compound, functional, remark, result
SrS(100) contacted by Ta5N6(0001), r²SCAN+rVV10 with HSE06 band edges, this method failed a lab check: a barrier's change between two metals on one substrate, Ec − EF at the interface 0.202 eV; EF − Ev at the interface 3.21 eV
IrO2(110)/ML HfS2, r²SCAN+rVV10 with HSE06 band edges, "this method failed a lab check: a barrier's change between two contacts, against spectra", Ec − EF at the interface 0.965 eV; EF − Ev at the interface 1.09 eV
interface between amorphous AlPO4 and 4H-SiC, r²SCAN with hybrid band edges, a learned potential made the glass; this method failed a lab check: barrier for electrons, conduction-band offset ΔEc (insulator relative to the semiconductor) 3.42 eV
Sb(0001) on a CeO2(110) substrate, r²SCAN+rVV10 with HSE06 band edges, -, Ec − EF at the interface 1.77 eV